Calculated properties

a-Si$_3$N$_4$ with 4.3 NH$_2$/nm² and 4.3 NH/nm², etch step (*N)SiF3 + HF(g) + NH3(g) → *NH + NH3(g) + SiF4(g) (HF breaking the last Si-N back bond, with NH3 as the proton's relay; once the site has reacted with 2 HF), at the Si that starts bonded to F at 1.57, F at 1.58, F at 1.59 and N at 1.68 Å, whose 1.68 Å bond breaks, 1.16 nm² cell
functional: HSE06-D3(BJ)//r2SCAN+rVV10
remark: not checked against measurements; one patch of a glass that a learned potential made; one site of one small amorphous model; the reference surface relaxed to a lower form; the surface is metastable, as it has a lower form
ΔE$_{ads}$ of the co-adsorbed reactant pair (negative if favorable): -1.47 eV

single-silanol-terminated (101) surface of α-cristobalite SiO$_2$ with a hydroxyl density of 4.9 nm⁻², etch step (*O)3SiF + HCl(g) + NH3(g) → (*O)2SiClF + *OH + NH3(g) (HCl breaking the Si-O back bond, with NH3 as the proton's relay), 1.63 nm² cell
functional: HSE06-D3(BJ)//r2SCAN+rVV10 with a CCSD(T) cluster correction
remark: not checked against measurements; a proton is already shared or passed in the adsorbed state
ΔE$_{ads}$ of the co-adsorbed reactant pair (negative if favorable): -1.82 eV